Calculated properties

r²SCAN+rVV10//rev-vdW-DF2 gives the reaction CH3OH* → CH3* + OH* on Ru(10-15) precovered with 2.4 Me-amd per nm² (1.69 nm² cell, Me-amd: N,N'-dimethylacetamidinate) (remark: the same calculation in rev-vdW-DF2 missed its lab check on clean surfaces' barriers) a transition-state energy relative to the adsorbed reactant of 1.39 eV, an activation barrier for the back reaction starting from separately adsorbed products of 2.37 eV and a transition-state energy referenced to the vapor-phase reactant of 0.55 eV. rev-vdW-DF2 predicts that the reaction TiCpCl2* → TiCl2* + (Cp)* on Si/Ti-terminated C54-TiSi2(131) (axes a < b < c) (remark: this method missed its lab check; the barrier may be too low, as DFT didn't follow the whole path; a much lower path may exist; DFT didn't follow the whole path) has a transition-state energy relative to the adsorbed reactant of 1.24 eV. RPBE//rev-vdW-DF2 predicts that the reaction Rh(acac)(cod)* → Rh(cyclo[CH2CH2CHCHCH2CHCHCH])(acac)* + H* on Rh(211) precovered with 1.1 acac per nm² (1.78 nm² cell, acac: acetylacetonate, cod: 1,5-cyclooctadiene) (remark: the reactant is unbound in this method, so this means little) has a transition-state energy relative to the adsorbed reactant of 0.63 eV. r²SCAN+rVV10//rev-vdW-DF2 gives the reaction Hf(N(CH3)2)3(NH)* → Hf(N(CH3)2)2(NH)* + N(CH3)2* on Hf/N-terminated HfN(100) (remark: the same calculation in rev-vdW-DF2 missed its lab check) a transition-state energy relative to the adsorbed reactant of 1.06 eV. RPBE//rev-vdW-DF2 gives the reaction Al(N(CH3)3)* → Al* + N(CH3)3* on Al/Cu-terminated θ-CuAl2(101) a transition-state energy relative to the adsorbed reactant of 0.61 eV. rev-vdW-DF2 gives the elementary step SiH3N(CH3)2* → SiH2N(CH3)2* + H* on CoSi(100) (Co/Si termination, N(CH3)2 precoverage 3.4 nm⁻²) (periodic surface cell of 1.17 square nanometres) (remark: this method missed its lab check on clean surfaces' barriers; the layer rearranges into a higher form than its reference, and a lower one may exist; it may split as it lands) a transition-state energy relative to the adsorbed reactant of 0.04 eV. RPBE//rev-vdW-DF2 predicts that BH3(ads) → BH2(ads) + H(ads) on Mo(321) at a F precoverage of 10.8 nm⁻² (periodic surface cell of 1.11 square nanometres) (remark: the layer rearranges into a higher form than its reference, and a lower one may exist) has a transition-state energy relative to the adsorbed reactant of 0.25 eV. rev-vdW-DF2 predicts that CN* ⟶ C* + N* on Ni2Al3(10-11) with Al termination (remark: this method missed its lab check) has a transition-state energy relative to the adsorbed reactant of 1.72 eV. rev-vdW-DF2 predicts that CH3OH(ads) → CH2OH(ads) + H(ads) on Ir(211) at a F precoverage of 12.8 nm⁻² (periodic surface cell of 1.09 square nanometres) (remark: this method missed its lab check on clean surfaces' barriers) has a transition-state energy relative to the adsorbed reactant of 0.63 eV, an activation barrier for the back reaction starting from separately adsorbed products of 0.43 eV and a transition-state destabilization relative to the clean surface, both energies referenced to the gas (positive = less stable) of -0.58 eV. optB88-vdW//rev-vdW-DF2 gives splitting of SiCl2CH3* into co-products CH3* and SiCl2* on the (110) face of tungsten (remark: the same calculation in rev-vdW-DF2 missed its lab check; only an estimate, as no saddle converged; further bonds break past the saddle) a transition-state energy relative to the adsorbed reactant of 1.08 eV. rev-vdW-DF2 predicts that the reaction Cu(dmap)* → Cu* + dmap* on Al/Cu-terminated η2-CuAl(001) (axes b < c < a) (dmap: 1-dimethylamino-2-propoxide) (remark: this method missed its lab check; the surface itself rearranges; DFT didn't follow the whole path) has a transition-state energy relative to the adsorbed reactant of 0.54 eV. rev-vdW-DF2 predicts that the surface reaction SiH2I2_ad → SiHI2_ad + H_ad on Si-terminated NiSi2(111) in the presence of 15.6 coadsorbed Ni per nm² (periodic surface cell of 1.15 square nanometres) (remark: this method missed its lab check on clean surfaces' barriers; an adsorbed state may be short-lived; it may split as it lands) has a transition-state energy relative to the adsorbed reactant of 0.06 eV. rev-vdW-DF2 gives Ta(N(CH3)2)4(NH3)(ads) → Ta(N(CH3)2)3(NH3)(ads) + N(CH3)2(ads) on the N-terminated ε-TaN(10-11) surface (remark: this method missed its lab check) a transition-state energy relative to the adsorbed reactant of 0.35 eV. rev-vdW-DF2 predicts that dissociation of adsorbed SiH3N(CH3)2 into adsorbed SiH2N(CH3)2 and adsorbed H on Ni-terminated δ-Ni2Si(100), axes ordered b < a < c, at a N(CH3)2 precoverage of 3.8 nm⁻² (periodic surface cell of 1.05 square nanometres) (remark: this method missed its lab check on clean surfaces' barriers; the surface itself rearranges; the layer rearranges into a higher form than its reference, and a lower one may exist) has a transition-state energy relative to the adsorbed reactant of 0.14 eV, a transition-state energy referenced to the vapor-phase reactant of -1.20 eV and a transition-state destabilization relative to the clean surface, both energies referenced to the gas (positive = less stable) of 0.90 eV. RPBE//rev-vdW-DF2 gives Al(CH3)2Cl* → Al(CH3)Cl* + CH3* on the Al/Rh-terminated RhAl(110) surface with 15.8 preadsorbed Al atoms/nm² (periodic surface cell of 1.01 square nanometres) (remark: the surface itself rearranges) a transition-state energy relative to the adsorbed reactant of 0.00 eV, a transition-state energy referenced to the vapor-phase reactant of -0.48 eV and a transition-state destabilization relative to the clean surface, both energies referenced to the gas (positive = less stable) of 0.06 eV. RPBE//rev-vdW-DF2 gives the reaction Co(tmeda)Cl2* → Co(CH3N(CH2)CH2CH2N(CH3)CH3)Cl2* + H* on Si-terminated CoSi2(111) precovered with 6.1 Co per nm² (1.49 nm² cell, tmeda: tetramethylethylenediamine) (remark: an adsorbed state may be short-lived; the barrier may be too high, as the path starts above the reactants' lowest state) a transition-state energy relative to the adsorbed reactant of 1.41 eV.